Calculated properties

crystal  symmetry  method  elongation of the crystal's equilibrium form  particle flatness (Wulff model)  weighted surface energy of the Wulff shape [J m-2]  E_form (5 nm NP) [eV per atom]  particle sphericity from the Wulff construction
ScTi2N3  #71  r²SCAN  1  1.002  1.45  -1.872  0.81
Mn2Zn5  #15  r²SCAN  1.01  1.04  1.107  0.065  0.93